Task: estimate the DFT-HSE06 result for an interfacial N dangling bond backed by three Ga, with Cl added, in Si3N4 on the polar faces of Al0.25Ga0.75N (1.0 Å deep in Al0.25Ga0.75N, interface 2, N-face (000-1) Al0.25Ga0.75N/Si3N4) (remark: one site in one model; shallow levels aren't counted; a lower structure may be missing; the passivant also bonds to other atoms; the passivant doesn't stay bonded at the defect; the defect moves or rebonds away from this site).
Answer: stable charge with the Fermi level at the VBM of Al0.25Ga0.75N 2 e and stable charge with the Fermi level at the CBM of Al0.25Ga0.75N -2 e

Task: estimate the DFT-HSE06 result for Mg at the Ga site near the Al0.25Ga0.75N(0001) interface with Al2O3 on top (3.5 Å deep in Al0.25Ga0.75N, interface 1, Ga-face (0001) Al0.25Ga0.75N/Al2O3) (remark: one site in one model; shallow levels aren't counted).
Answer: stable charge with the Fermi level at the VBM of Al0.25Ga0.75N 1 e and stable charge with the Fermi level at the CBM of Al0.25Ga0.75N -1 e

Q: What does HISS give for a •N≡Al2Ga dangling bond with an added F, near the interface of SiO2 on polar-face Al0.25Ga0.75N (1.0 Å deep in Al0.25Ga0.75N, interface 2, N-face (000-1) Al0.25Ga0.75N/SiO2) (remark: one site in one model; shallow levels aren't counted; a lower structure may be missing; the passivant doesn't stay bonded at the defect; the defect moves or rebonds away from this site)?
A: The stable charge with the Fermi level at the VBM of Al0.25Ga0.75N is 0.00 e and the stable charge with the Fermi level at the CBM of Al0.25Ga0.75N is -2 e.